HSE06+D3(BJ) predicts that GaAl2P3 [Cmc21] (remark: doubtful: it includes the strain energy of another functional's geometry) has an energy of mixing from GaP and AlP in the P63mc structure of 2.556 meV/atom. MACE-MPA-0 (machine-learned potential) predicts that Al5GaP6 [P31m] has an energy of mixing from GaP and AlP in the P63mc structure of 2.229 meV/atom.